Si vacancy near the interface of SiO2 on 4H-SiC(11-20), 6.8 Å into the 4H-SiC from interface 2, at a site bonded to 4 C
functional: DFT-HSE06
remark: one site in one model; one charge is only metastable; this method missed its lab check
vertical transition level for charge -3 to -4 above the VBM of 4H-SiC: 3.65 eV
ionic relaxation energy in charge state -4 after a vertical transition from charge state -3: 0.41 eV
vertical transition level for charge -4 to -3 above the VBM of 4H-SiC: 2.85 eV
ionic relaxation energy in charge state -3 after a vertical transition from charge state -4: 0.38 eV
mass-weighted distortion ΔQ (-3/-4): 0.8 amu^½ Å